DFT results

Crystal  Symmetry  System  Method  Surface energy [J/m²]
(100) GeSc₂Se₂Te₂ surface  Imm2  8.4 Å thick film  PBEsol  0.32